Crystal	Space group	Case	Functional	Result
aluminum indium nitride (Al3InN4)	P-43m	-	DFT (PBEsol)	arithmetic mean of the Voigt and Reuss shear moduli 95.83 GPa; aggregate Young's modulus Y (VRH) 244.6 GPa; enthalpy of mixing ΔH_mix from the F-43m end members InN and AlN 48.38 meV/atom; ν (Hill average) 0.276; empirically predicted hardness HV 14.47 GPa; polycrystalline longitudinal sound velocity 8.289 km/s
platinum palladium silicide (PtPdSi)	C2/m	(010) slab, d_slab = 5.9 Å	DFT (PBE)	E_vac − EF 4.88 eV